DFT results

Q: What does DFT-HSE06 give for the Hf(Al)–V(N) center in AlN (aluminium nitride) (charge +1, spin 1/2, about Cs symmetry, nucleus: Al with 3 N at 1.88 to 1.91 Å, 3.01 Å from the atom with the most spin, mean of 2 alike)?
A: The quadrupole coupling eQVzz/h of ²⁷Al is 7.62 MHz, the field-gradient asymmetry η is 0.71, the net spin on the atom (in its Voronoi cell) is 0.151 electrons, the net s spin on the atom (in its PAW sphere) is 0.016 electrons, the net p spin on the atom (in its PAW sphere) is 0.031 electrons and the net d spin on the atom (in its PAW sphere) is 0.006 electrons.